Calculated properties

Ba₃Hf₂MoO₉ (P-3m1), neutral vacant O site (next to 1 Hf and 1 Mo), 30-atom cell; r²SCAN; mean outward relaxation of the nearest neighbours around the defect: 0.039 Å; largest host-atom relaxation distance: 0.178 Å
YIn₃N₄ (Pm-3m), neutral vacant Y site, 32-atom cell; r²SCAN; mean outward relaxation of the nearest neighbours around the defect: 0.063 Å; largest host-atom relaxation distance: 0.066 Å
FePt₃Ni₂ (Cmmm), neutral vacant Ni site (site 2 of 3), 36-atom cell; r²SCAN; mean outward relaxation of the nearest neighbours around the defect: -0.014 Å; largest host-atom relaxation distance: 0.057 Å
FrPbF3 (R3c), neutral F vacancy, 30-atom cell; r²SCAN; mean outward relaxation of the nearest neighbours around the defect: -0.258 Å; largest host-atom relaxation distance: 0.417 Å
In3Ga4P5As2 (Cm), neutral P-on-As antisite (next to 1 Ga and 3 In), 42-atom cell; r²SCAN; mean outward relaxation of the nearest neighbours around the defect: -0.061 Å; largest host-atom relaxation distance: 0.062 Å
Hf₅TiN₆ (P2/m), neutral vacant Hf site (site 3 of 3), 24-atom cell; r²SCAN; mean outward relaxation of the nearest neighbours around the defect: 0.089 Å; largest host-atom relaxation distance: 0.094 Å
RuCoGaSi (F-43m), neutral antisite Ga on the Co sublattice, 32-atom cell; r²SCAN; mean outward relaxation of the nearest neighbours around the defect: 0.081 Å; largest host-atom relaxation distance: 0.093 Å
Sc2ZrAl5 (I4/mmm), neutral Zr-on-Sc antisite, 32-atom cell; r²SCAN; mean outward relaxation of the nearest neighbours around the defect: -0.006 Å; largest host-atom relaxation distance: 0.024 Å
ordered Cd₀.₅Hg₀.₅S₀.₅Te₀.₅ (R3m), neutral vacant Te site (next to 3 Cd and 1 Hg), 32-atom cell; r²SCAN; mean outward relaxation of the nearest neighbours around the defect: -0.391 Å; largest host-atom relaxation distance: 2.551 Å
La₂AuSb₄ (P-4m2), neutral vacant Au site, 28-atom cell; r²SCAN; mean outward relaxation of the nearest neighbours around the defect: -0.447 Å; largest host-atom relaxation distance: 0.487 Å
CaPt₄Al₆ (P-6m2), neutral antisite Pt on the Ca sublattice, 66-atom cell; r²SCAN; mean outward relaxation of the nearest neighbours around the defect: -0.193 Å; largest host-atom relaxation distance: 0.382 Å
ditantalum silicide (Ta₂Si) (Pnma), neutral antisite Si on the Ta sublattice (9-fold site), 24-atom cell; r²SCAN; mean outward relaxation of the nearest neighbours around the defect: -0.012 Å; largest host-atom relaxation distance: 0.177 Å